Computed values

* monoclinic ordered W₀.₅Mo₀.₅SSe (Pm, #6), under biaxial strain of -4.5% in the (001) plane: PBE+D3(BJ) minimum optical phonon frequency ω_min at the Γ point (imaginary modes negative) 136.8 1/cm
* rhombohedral Gd₂SeP (R3̄m, #166): SevenNet-l3i5 (machine-learned potential) minimum optical phonon frequency ω_min at the Γ point (imaginary modes negative) 87.00 1/cm
* layered CoLiO₂, +4.5% strain along [0001], no Poisson relaxation: PBEsol minimum optical phonon frequency ω_min at the Γ point (imaginary modes negative) 193.4 1/cm
* trigonal Sc₂YN₃ (P3̄m1, #164): LDA minimum optical phonon frequency ω_min at the Γ point (imaginary modes negative) 157.5 1/cm
* tetragonal MgAlCH (P4/mmm, #123), ε_[110] = -1.5%, uniaxial: RPBE minimum optical phonon frequency ω_min at the Γ point (imaginary modes negative) 186.7 1/cm
* tetragonal Al₂BiLuO₆ (P4/mmm, #123): SevenNet-0 (machine-learned potential) minimum optical phonon frequency ω_min at the Γ point (imaginary modes negative) -240.9 1/cm
* rhombohedral Sc₂O₃ (R3̄c, #167), ε_[0001] = +1%, uniaxial: PBEsol minimum optical phonon frequency ω_min at the Γ point (imaginary modes negative) 201.7 1/cm, mean electronic dielectric constant ε_∞ 4.821, direction-averaged n(0) 2.196, signed birefringence (n_ε − n_ω) -0.075 [experiment: unstrained Sc2O3 (Ia-3): electronic permittivity = 3.96 (square of refractive index), refractive index = 1.91]
* InAl2P2Sb (P3m1), on the lattice of InAl2P2As: PET-MAD-S 1.6 (machine-learned potential) minimum optical phonon frequency ω_min at the Γ point (imaginary modes negative) 34.37 1/cm
* Sn4S7Se (Pm): SevenNet-l3i5+D3(BJ) (machine-learned potential) minimum optical phonon frequency ω_min at the Γ point (imaginary modes negative) 23.23 1/cm
* wurtzite InSb: PET-OMat-S (machine-learned potential) minimum optical phonon frequency ω_min at the Γ point (imaginary modes negative) 30.66 1/cm
* orthorhombic ordered CsTa₀.₅Nb₀.₅O₃ (Pmm2, #25): PBEsol minimum optical phonon frequency ω_min at the Γ point (imaginary modes negative) 62.77 1/cm, mean electronic dielectric constant ε_∞ 4.136, direction-averaged n(0) 2.034
* cubic Ru₃Ag (Pm3̄m, #221): PBE+D3(BJ) minimum optical phonon frequency ω_min at the Γ point (imaginary modes negative) 97.08 1/cm
* orthorhombic Ni₃Pt₃Co₂ (Pmmm, #47): MACE-MPA-0 (machine-learned potential) minimum optical phonon frequency ω_min at the Γ point (imaginary modes negative) 91.17 1/cm
* hexagonal LiC₆ (P6/mmm, #191), under biaxial strain of +3% in the (0001) plane, other dimensions fixed: PET-OMAD-S (machine-learned potential) minimum optical phonon frequency ω_min at the Γ point (imaginary modes negative) 100.5 1/cm
* triclinic AgNa₇B₄O₁₀ (P1, #1): MACE-MPA-0 (machine-learned potential) minimum optical phonon frequency ω_min at the Γ point (imaginary modes negative) 61.58 1/cm
* monoclinic ordered Sn₀.₁₂₅Si₀.₈₇₅C (Pm, #6): PET-OMAD-S (machine-learned potential) minimum optical phonon frequency ω_min at the Γ point (imaginary modes negative) 118.6 1/cm
* trigonal Al₂YSi₂ (P3̄m1, #164), external pressure of 8 GPa: optB88-vdW minimum optical phonon frequency ω_min at the Γ point (imaginary modes negative) 162.2 1/cm
* tetragonal V₂CsP₂ (I4/mmm, #139): MACE-MPA-0 (machine-learned potential) minimum optical phonon frequency ω_min at the Γ point (imaginary modes negative) 87.66 1/cm
* rhombohedral MoSeTe (R3m, #160): rev-vdW-DF2 minimum optical phonon frequency ω_min at the Γ point (imaginary modes negative) 134.1 1/cm
* ordered W₀.₅Mo₀.₅S₂, isolated sheet, +3% in-plane uniaxial strain perpendicular to the shortest lattice vector, other dimensions fixed: Stillinger-Weber (force field) minimum optical phonon frequency ω_min at the Γ point (imaginary modes negative) 138.9 1/cm
* tetragonal GaIn₂P₃ (I4̄m2, #119): PBE minimum optical phonon frequency ω_min at the Γ point (imaginary modes negative) 63.98 1/cm
* Al2NP (P-6m2): vdW-DF-cx minimum optical phonon frequency ω_min at the Γ point (imaginary modes negative) -281.6 1/cm
* marcasite-type RuAs₂ (Pnnm, #58), under biaxial strain of +2.4% in the (001) plane: MACE-MPA-0 (machine-learned potential) minimum optical phonon frequency ω_min at the Γ point (imaginary modes negative) 109.3 1/cm
* TiSi (Cmmm), +1% biaxial strain in the (010) plane: PBE minimum optical phonon frequency ω_min at the Γ point (imaginary modes negative) 125.6 1/cm
* Lu2GaAlO6 (C2/m): MACE-MPA-0 (machine-learned potential) minimum optical phonon frequency ω_min at the Γ point (imaginary modes negative) -137.7 1/cm
* tetragonal ordered In₀.₂₅Ga₀.₂₅Al₀.₅N (P4̄2m, #111): PBEsol minimum optical phonon frequency ω_min at the Γ point (imaginary modes negative) 152.9 1/cm, mean electronic dielectric constant ε_∞ 5.717, direction-averaged n(0) 2.391
* TiO2 (P42/nmc), at 8 GPa: PET-MAD-S 1.6 (machine-learned potential) minimum optical phonon frequency ω_min at the Γ point (imaginary modes negative) -96.48 1/cm
* rhombohedral ordered In₀.₅Al₀.₅N (R3̄m, #166): PBE minimum optical phonon frequency ω_min at the Γ point (imaginary modes negative) 176.5 1/cm, mean electronic dielectric constant ε_∞ 7.576, direction-averaged n(0) 2.752, signed birefringence (n_ε − n_ω) 0.142
* trigonal HgMg₂STe₂ (P3m1, #156): PET-MAD-S 1.6 (machine-learned potential) minimum optical phonon frequency ω_min at the Γ point (imaginary modes negative) 26.70 1/cm
* trigonal HfSSe (P3m1, #156), ε_[0001] = +4.5%, uniaxial: optB88-vdW minimum optical phonon frequency ω_min at the Γ point (imaginary modes negative) 107.4 1/cm
* Cu2O (R-3m), +2.4% uniaxial strain along [1-100]: PBEsol minimum optical phonon frequency ω_min at the Γ point (imaginary modes negative) 76.57 1/cm
* 1T-PtSe2 (P-3m1), +3% biaxial strain in the (0001) plane, other dimensions held: PBE+D3(BJ) minimum optical phonon frequency ω_min at the Γ point (imaginary modes negative) 150.0 1/cm